* (0 1 0)-oriented Sc2Ni2Si surface (C2/c, monoclinic), 5.0 Å slab: vdW-DF3-opt2 (remark: doubtful: it includes the strain energy of another functional's geometry) γ_surf 1.9 J m-2
* ScInAl (P-6m2), (11-20) surface, 13.9 Å film: N12 γ_surf 1.1 J m-2
* HfRuPdGa (I-4m2), (100) surface, 4.2 Å film: r²SCAN+rVV10 γ_surf 2.1 J m-2
* (1 0 0)-oriented Zr2TiN2 surface (C2/m, monoclinic), 9.2 Å slab: optB88-vdW (remark: doubtful: it includes the strain energy of another functional's geometry) γ_surf 2.8 J m-2
* (1 1 0)-oriented LiI surface (Fm-3m, cubic), 4.2 Å slab: MS-PBEl γ_surf 0.1 J m-2
* K2Pd3Se4 (Fmmm), (110) surface, 8.2 Å film: HISS (remark: doubtful: it includes the strain energy of another functional's geometry) γ_surf 0.9 J m-2
* (0 1 0)-oriented ordered In0.5Al0.5P0.25Sb0.75 surface (Cm, monoclinic), 4.4 Å slab: r²SCAN+D3(BJ)-ATM+SOC (remark: doubtful: it includes the strain energy of another functional's geometry) γ_surf 0.6 J m-2
* La4YGa5 (P4/mmm), (110) surface, 10.3 Å film: r²SCAN γ_surf 0.9 J m-2
* (1 0 0)-oriented HfGeS surface (P4/nmm, tetragonal), 3.6 Å slab: GGA-PBEsol γ_surf 1.0 J m-2
* (11-20)-oriented YHfP2 surface (R-3m, rhombohedral), 7.6 Å slab: HSE06 (remark: doubtful: it includes the strain energy of another functional's geometry) γ_surf 1.6 J m-2
* CuSn2 (Pnma), (001) surface, 17.6 Å film: r²SCAN+SOC γ_surf 0.4 J m-2
* (11-20)-oriented ordered BaAgAs0.5Sb0.5 surface (P-6m2, hexagonal), 9.4 Å slab: r²SCAN γ_surf 0.7 J m-2